DFT results

Task: estimate the AM05 result for Pt2AuZn3 (P4/mmm, no. 123).
Answer: lowest zone-centre optic mode frequency (negative when imaginary) 61.02 cm^-1

Task: estimate the HISS result for VGeP (P4/nmm, no. 129).
Answer: B0 180 GPa